Computed values

Calculations on the aqueous cleavage of the Si-Br bond of SiH(SiH3)2-Br (a cluster model of silicon after a halogen's etch) by HF2⁻ (3 further explicit waters, etchant at 1 mol/L, associative path) with LC-ωPBE-D3(BJ)/SMD//B3LYP-D4 (remark: this method missed its lab check; in ωB97M-V/SMD it lies below a neighboring minimum, so is no barrier from that side) yield a G<sub>rel</sub> of the Si–F bond-forming, H-transfer transition state TS1 (25 °C, zero at separated reactants) of 24.3 kJ/mol.

With r2SCAN-D4//ωB97X-D3(BJ), we obtain for the gas-phase dissociative electron attachment e⁻ + BiPh2 → BiPh + Ph⁻ (remark: not checked against measurements) a thermochemical threshold at 0 K of 1.20 eV.

Calculations on an O atom (bonded to 2 In and 1 Zn; 3.06 Å from the defect) at an O vacancy holding one H (charge -1; as H on metal; the missing O was bonded to 3 In and 1 Zn; nearest metals Ga at 1.6 Å, In at 1.7 Å, In at 2.4 Å, Zn at 3.0 Å and In at 3.6 Å) in amorphous InGaZnO_x (In/Ga/Zn molar ratio 2/1/1) with r2SCAN (remark: such values missed their lab check; a learned potential made the glass; metals trap two of the electrons, and in HSE06 such forms are almost never as stable as charge +1) yield a ¹⁷O quadrupolar coupling constant C_Q of 4.16 MHz and an EFG asymmetry parameter η of 0.52.

With r2SCAN+rVV10, we obtain for one Pt atom on substrate-free monolayer 1H-MoS<sub>2</sub> with an isolated O_S point defect in the top S sublayer (where it lands from above) a Bader charge of Pt of 0.07 e, a Hirshfeld spin moment of Pt of 0.00 Bohr magnetons, a N↑ − N↓ of 0 Bohr magnetons, a d<sub>min</sub>(Pt–S) of 2.18 angstrom and a d<sub>min</sub>(Pt–Mo) of 2.79 angstrom.